{"formula": "ordered Hf0.5Zr0.5O2", "sg": "Pc", "case": "H–Mg complex (H_i–Mg_Hf), net magnetization 1 μB (q = 0), 0 μB (q = -1), metastable geometry for q = -1", "xc": "DD-r²SCAN + one-dimensional multiphonon theory with HSE06 coupling", "remark": "one charge is never the lowest (negative U); the host also self-traps holes; from an extrapolated curve; near or past the s-wave limit, so it only shows fast capture; such values missed their lab check badly, and real capture can be far faster", "σp(T = 300 K) for direct multiphonon capture of a hole at a defect of charge -1 [cm²]": 4.7e-13}
{"formula": "ferroelectric TaLiO3", "sg": "R3c", "case": "Pd replacing Ta (Pd_Ta), μi = μi(pure element) for every species", "xc": "HSE06", "remark": "a hybrid suits this metal reservoir poorly; not checked against measurements", "defect formation energy at the valence band maximum (q = -2) [eV]": 16.04, "defect formation energy at the valence band maximum (q = -3) [eV]": 19.34, "defect formation energy at the valence band maximum (q = -4) [eV]": 24.16}
{"formula": "solid Gd(C11H21Si2)3 (C11H21Si2 has SMILES C[Si](C)(C)c1cc[c-]([Si](C)(C)C)c1)", "case": "molecular crystal, P21/c symmetry, primitive-cell Z = 4, hypothetical structure with the Y analogue as template", "xc": "r²SCAN+rVV10//rev-vdW-DF2", "remark": "the same calculation in rev-vdW-DF2 missed its lab check on differences between like compounds", "sublimation energy at 0 K without ZPE [kJ/mol]": 177.9, "heat of sublimation at 298 K (approximated as static energy − 2RT) [kJ/mol]": 172.9}
{"formula": "Sn_i in amorphous Ta2O5", "case": "charge state q = +2, arithmetic mean over cells", "xc": "PBEsol on r²SCAN geometries", "remark": "not checked against measurements; a learned potential made the glass", "barrier to diffuse 10 Å from its lowest-energy site [eV]": 2.44}
{"formula": "the gas-phase protolysis Ir(acac)(cod) + H2O2 → Ir(OOH)(cod) + Hacac", "case": "Hacac: acetylacetone (enol), acac: acetylacetonate, cod: 1,5-cyclooctadiene", "xc": "PBE0-D3(BJ)//ωB97X-D3(BJ)", "remark": "the same calculation in ωB97M-V missed its lab check on transition metals' reaction enthalpies; a species has a lower, rearranged form; a species is a high-lying singlet, not what would really form", "298 K reaction enthalpy [kJ/mol]": 107.0}
{"formula": "Si–H-terminated 4H-SiC(0001) (one H on each outermost Si)", "case": "one impact of a neutral 25 eV Ar atom, 0° incidence (along the normal), aimed 0.1 Å from the top Si atom, passing an H 1.5 Å above the top at 0.10 Å and an Si at the top at 0.10 Å, slab temperature 0 K, depths from the uppermost host atom, positive into the slab", "xc": "r²SCAN molecular dynamics", "remark": "one trajectory, not a mean", "slab kinetic energy at 217.5 fs [eV]": 6.04, "slab kinetic energy at 257.5 fs [eV]": 4.13}
{"formula": "cubic rocksalt (B1) GaN with magnesium and tin substituting 4.17% and 4.17% of the cations, respectively", "case": "fully relaxed, single Ga44Mg2Sn2N48 SQS", "xc": "r²SCAN+rVV10", "effective coordination number of N": 6.0, "mean N bond length [Å]": 2.114}
{"formula": "bare Rh(111) surface", "case": "band of the antisymmetric deformation of CH3 bonded to C (mixed with the umbrella of CH3 bonded to C; the lower in wavenumber of 2 such; one mode per cell) at the reacting site before the step Et* + H* → C2H6 (earlier: C2H6 dissociates at a bond to H), cell covering 1.0 square nanometres", "xc": "PBEsol", "remark": "not checked against measurements", "absolute IR intensity A per cell (E-field perpendicular to the surface) [km/mol]": 0.9}
{"formula": "a bilayer of ZrSSe (Se-Zr-S from the bottom) on PtSe2 in AbC BaC stacking", "case": "sites lettered from the bottom, anions in capitals, strained to a common lattice", "xc": "rev-vdW-DF2", "remark": "not checked against measurements", "Δφ (electrostatic potential in vacuum, above minus below) [mV]": 0.8, "rigid-layer shear mode frequency [cm⁻¹]": 17.1, "interlayer breathing frequency ωLB in the rigid-layer model [cm⁻¹]": 32.3}
{"formula": "amorphous In-Ga-Zn-O (In:Ga:Zn = 3:1:2)", "case": "O atom (bonded to 3 In and 1 Ga; 2.87 Å from the defect) at interstitial H (charge -1; as a hydroxyl; nearest metals Ga at 2.4 Å, Ga at 2.5 Å, In at 2.6 Å, In at 2.7 Å and Zn at 3.2 Å)", "xc": "r²SCAN", "remark": "not checked against measurements; a learned potential made the glass; it may ionize in a larger cell; metals trap two of the electrons, and in HSE06 such forms are almost never as stable as charge +1; without the cell's charged background, about 0.2 eV higher per unit of positive charge; with the core hole its sign may differ", "O 1s binding energy shift in the initial-state approximation, relative to the O mean in the pristine film [eV]": 0.18, "initial-state ΔBE(O 1s) vs. the same atom without the defect [eV]": 0.01}
{"formula": "amorphous In-Ga-Zn-O (In:Ga:Zn = 2:3:1)", "case": "O atom (bonded to 3 Ga at 1.86 to 1.89 Å), defect-free quenched configuration #5", "xc": "HSE06 on r²SCAN geometries", "remark": "such values missed their lab check; a learned potential made the glass", "C_Q (e²qQ/h) of ¹⁷O [MHz]": 4.65}
{"formula": "beta-Ga2O3", "sg": "C2/m", "case": "F on O's site next to Fe on Ga's site, charge 0, spin 2, on the O site with 3 Ga at a mean 1.91 Å and the Ga site with 6 O at a mean 2.00 Å, about C1 symmetry, nucleus: Fe with 5 O at 1.98 to 2.19 Å and 1 F at 2.26 Å, part of the defect and with the most spin", "xc": "r²SCAN on HSE06 geometries", "remark": "transition-metal guests' couplings missed their lab check; the orbital term is left out, and may be large", "isotropic ⁵⁷Fe hyperfine coupling constant A_iso [MHz]": -16.1, "⁵⁷Fe dipolar hyperfine parameter A_dip (A∥ = A_iso + 2A_dip) [MHz]": 5.40}
{"formula": "amorphous Ga-Zn-O with Ga:Zn = 5:1", "case": "Ga atom (bonded to 5 O at 1.91 to 2.05 Å), defect-free quenched configuration #3", "xc": "r²SCAN", "remark": "such values missed their lab check; a learned potential made the glass", "⁷¹Ga NMR quadrupolar coupling parameter C_Q [MHz]": 13.4, "η (EFG)": 0.59}
{"formula": "the aqueous cleavage of the Si-N bond of Si(NH2)3-NH2 (a cluster model of silicon nitride) by OH⁻", "case": "4 further explicit waters, etchant at 1 mol/L, associative path", "xc": "r²SCAN-D4/SMD//B3LYP-D4", "remark": "this method missed its lab check; the change with temperature is unreliable; ωB97M-V's Si-N barriers are far below those from measured etch rates", "lg(k/s⁻¹) per bond from Eyring theory at 80 °C and c(etchant) = 1 mol/L": 2.9}
{"formula": "Ti(CH3)Cl3* dissociation to Ti(CH3)Cl2* + Cl* on the (110) face of Al-terminated Al3Ti carrying 3.6 CH3CH(CH2)CH3 per nm²", "case": "1.4 nm² of surface per periodic cell", "xc": "rev-vdW-DF2", "remark": "the barrier may be too high, as the path starts above the reactants' lowest state; DFT didn't follow the whole path", "Ti-Cl bond length in the transition state (breaking bond) [Å]": 2.30, "magnitude of the imaginary vibrational wavenumber at the saddle point, slab kept rigid [cm⁻¹]": 8, "ZPE correction to the forward barrier [eV]": -0.01}
{"formula": "C", "sg": "Fd-3m", "case": "Al on C's site next to S on C's site, in its lowest form at each charge", "xc": "HSE06", "acceptor ionization energy (0/−) [eV]": 4.50, "rate of change with pressure of ET − EV for the (0/-1) level [meV/GPa]": 5, "pressure coefficient of the (0/-1) transition level relative to the conduction band, as depth below the CBM [meV/GPa]": 0}
{"formula": "a free-standing (11-20) film of 10 cation layers cut from wurtzite (P63mc) GaN", "case": "with 3 H2O taken up on each face per 29 Å² cell", "xc": "r²SCAN+rVV10", "remark": "not checked against measurements", "cation layer 1–2 spacing (surface layer = 1, avg. of both sides) [Å]": 2.444, "cation layer 2–3 spacing (surface layer = 1, avg. of both sides) [Å]": 1.618, "cation layer 3–4 spacing (surface layer = 1, avg. of both sides) [Å]": 1.576, "cation layer 4–5 spacing (surface layer = 1, avg. of both sides) [Å]": 1.597, "cation layer 5–6 spacing (surface layer = 1, avg. of both sides) [Å]": 1.585}
{"formula": "aqueous-phase reaction of Si(OH)3(OSiF(OH)2) with HF to give two molecules of SiF(OH)3", "case": "1 mol dm⁻³ in pure water, undissociated forms, no explicit solvent", "xc": "LC-ωPBE-D3(BJ)/SMD//B3LYP-D4", "remark": "checked against only a few measurements; the continuum hydrates HF too weakly", "ΔG of reaction (25 °C) [kJ/mol]": -29.4}
{"formula": "Al(C2H5)(acac) adsorbed on Al/Cu-terminated θ-CuAl2(101)", "case": "acac: acetylacetonate", "xc": "optB88-vdW//rev-vdW-DF2", "remark": "the same calculation in rev-vdW-DF2 missed its lab check", "formation energy taking Al(s), CH4(g), H2O(g) and H2(g) as the reference states [eV]": 3.02}
{"formula": "wurtzite ZnO(0001) film sandwiched between two W(110) electrodes under short-circuit boundary conditions", "case": "8 cation planes thick, bcc W strained to fit the film, single domain, at the interface that the polarization points away from", "xc": "r²SCAN+rVV10", "remark": "not checked against measurements; an interface reacted", "distance between the film's outermost cation plane and the first electrode plane [Å]": 2.47, "vertical buckling in the electrode's terminating layer at the interface [Å]": 0.26, "areal Bader charge density of the nearer half of the electrode [e/nm²]": 7.24, "⟨q_Bader⟩ of the film's outermost O atoms [e]": -1.18, "max. height of film O above the film's terminating cation layer [Å]": 1.37}
{"formula": "Co substitution for Si at the Σ11 (113)[1-10] symmetric tilt GB in fluorite NiSi2", "case": "1 solute atom per 0.72 nm²", "xc": "PBEsol", "remark": "not checked against measurements; the cut leaves faces that lie above the crystal's plain ones", "Rice-Wang embrittlement energy per solute atom, signed negative for embrittlers and positive for cohesion enhancers, solute at its lowest-energy site on either fracture surface [eV]": 0.38}
{"formula": "(0001)-oriented α-Al2O3 with its surface hydroxylated to 15.3 bridging OH per nm²", "case": "Si atom (in Cl2Si; bonded to 2 Cl, and to 3 O of the surface) of the adsorbed product of the step O-H* + O-SiCl3* → (O)2SiCl2* + HCl (earlier: SiCl4 binds at O-H and loses Cl as HCl), coverage = 0.73/nm2", "xc": "r²SCAN+rVV10", "remark": "the product may have lower forms", "minimum Si–Cl bond length [Å]": 2.19, "d_max(Si–Cl) [Å]": 2.23, "shortest Si–O bond length to the surface [Å]": 1.63, "maximum Si–O bond distance to the substrate [Å]": 2.02, "height above the topmost non-hydrogen atom of the adsorbate-free surface [Å]": 0.8}
{"formula": "o-HfO2", "sg": "Pca21", "case": "Ti replacing Hf (Ti_Hf), Q = -2, S = 1, ~C1", "xc": "r²SCAN on HSE06 geometries", "remark": "the electron may be partly the host's own", "total hafnium spin population [electrons]": 0.16, "total oxygen spin population [electrons]": 0.27, "total titanium spin population [electrons]": 1.58}
{"formula": "clean GaAs(110) surface after uptake of 3.0 Br atoms/nm²", "case": "reaction HBr(g) → Br(surface) + 1/2 H2(g), simulation cell with a 1.35 nm² cross-section parallel to the surface", "xc": "rev-vdW-DF2//r²SCAN+rVV10", "remark": "r2SCAN+rVV10 missed its lab check on metals; a rebuilt layer, which a real surface needn't reach", "average reaction energy from zero to this coverage [eV]": -1.14}
{"formula": "CoSi2(001)/Pca2_1-Hf0.5Zr0.5O2(001)/CoSi2(001) junction in short circuit with Si termination of both electrodes", "case": "8 cation planes thick, ordered alloy, fluorite-type CoSi2 strained to fit the film, abrupt single-domain model, polarization counted from cubic fluorite, with 1/2 O added and 1/2 H added for each outermost cation at its top interface, polarized away from the top interface, at the interface that the polarization points away from", "xc": "r²SCAN+rVV10", "remark": "not checked against measurements; the electrode is strained by up to 5.1%; an electrode reconstructed", "areal density of Hf(film)–Si(electrode) contacts [per nm²]": 3.8, "closest Hf(film)···Si(electrode) contact [Å]": 3.39, "average Hf(film)–Si(electrode) contact distance [Å]": 3.39}
{"formula": "hydroxylated bixbyite In2O3(111), with 3.4 bridging OH per nm²", "case": "reaction O-H* + SiH2Cl2 → O-SiH2Cl* + HCl (first ligand exchange), calculated in a cell of 1.78 square nanometers", "xc": "r²SCAN+rVV10", "remark": "not checked against measurements; other bonds change too", "reaction energy after byproduct desorption, relative to the separated reactants [eV]": -0.64}
{"formula": "amorphous In-Ga-Zn-O (In:Ga:Zn = 5:1:6)", "case": "Zn atom (bonded to 5 O; to 4 O without the defect; 3.63 Å from the defect) at an O vacancy with one H 2.5 Å away (charge -1; as H on metal; the missing O was bonded to 2 In and 2 Zn; the metals nearest to the vacant site are In at 1.6 Å, In at 1.9 Å, In at 2.5 Å, Zn at 2.5 Å and Zn at 2.8 Å)", "xc": "r²SCAN", "remark": "such values missed their lab check; a learned potential made the glass; it may ionize in a larger cell; metals trap two of the electrons, and in HSE06 such forms are almost never as stable as charge +1; includes a lasting rearrangement of the glass; the sign means little, as η is near 1", "QCC C_Q for Zn-67 [MHz]": -13.1, "η (EFG)": 0.97}
{"formula": "reaction Ir(C2H4)2(acac)* → Ir(C2H4)(acac)* + C2H4* on Ir(211) precovered with 7.7 CO per nm²", "case": "1.82 nm² cell, acac: acetylacetonate", "xc": "harmonic transition-state theory on RPBE//rev-vdW-DF2", "remark": "DFT didn't follow the whole path; may be too fast, as any rise to the separated fragments isn't counted; the reactant is unbound in this method, so this means little", "log10 kf(200 °C) in s⁻¹": -4.2, "log10 kf(300 °C) in s⁻¹": -1.2, "log10 kf(400 °C) in s⁻¹": 1.0}
{"formula": "the reaction Si3H8* → SiH3SiH2SiH2* + H* on Ru/Si-terminated CsCl-type RuSi(110) precovered with 6.2 CO per nm²", "case": "0.97 nm² cell", "xc": "optB88-vdW//rev-vdW-DF2", "remark": "the same calculation in rev-vdW-DF2 missed its lab check on clean surfaces' barriers", "reverse activation energy relative to the separately adsorbed products [eV]": 0.97, "ETS − E(gas-phase reactant) [eV]": -0.50, "transition-state destabilisation relative to the clean surface, both energies referenced to the gas (positive = less stable) [eV]": 2.32}
{"formula": "amorphous In-Ga-O with In:Ga = 2:1", "case": "In atom (neighbours O at 2.05, 2.11, 2.14, 2.22 and 2.23 Å; nearest metal In at 3.22 Å; 2.34 Å from the defect) at an O vacancy (charge +2; the missing O was bonded to 4 In; nearest metals In at 2.2 Å, In at 2.3 Å, In at 2.3 Å, In at 2.5 Å and In at 3.6 Å)", "xc": "r²SCAN", "remark": "not checked against measurements; a learned potential made the glass; without the cell's charged background, about 0.2 eV higher per unit of positive charge; with the core hole its sign may differ", "In 1s binding energy shift in the initial-state approximation, relative to the In mean in the pristine film [eV]": 0.46, "initial-state ΔBE(In 1s) vs. the same atom without the defect [eV]": 0.54}
{"formula": "initially bare Ru(10-10), then modified (added O: 2.2 per nm²)", "case": "recoil ejection of O from the surface, kick along the outward normal to the O atom, which has 3 O-Ru bonds to the surface and is outermost, 0.92 nm² cell at 0 K, one trajectory after a recoil of 6.315 eV", "xc": "r²SCAN molecular dynamics", "backward pull on the O atom 6.38 fs into the trajectory [eV/Å]": 4.32, "backward pull on the O atom 14.24 fs into the trajectory [eV/Å]": 3.05, "backward pull on the O atom 24.53 fs into the trajectory [eV/Å]": 1.80, "backward pull on the O atom 37.46 fs into the trajectory [eV/Å]": 1.07, "backward pull on the O atom 55.93 fs into the trajectory [eV/Å]": 0.50, "backward pull on the O atom 76.79 fs into the trajectory [eV/Å]": 0.21}
{"formula": "Al3Ru2", "sg": "I4/mmm", "case": "unsupported Ø 0.47 nm nanowire with [100] axial orientation, made, 4 atoms per unit cell, composition Al2Ru2", "xc": "r²SCAN", "remark": "not checked against measurements; magnetic here, unlike the bulk, perhaps spuriously", "energy ΔE above the bulk crystal at T = 0 K with Ru metal as the reservoir for atoms in excess of stoichiometry [eV/atom]": 1.883, "excess energy per unit nominal surface area at 0 K with metallic ruthenium as the reference for surplus atoms [J m⁻²]": 2.64}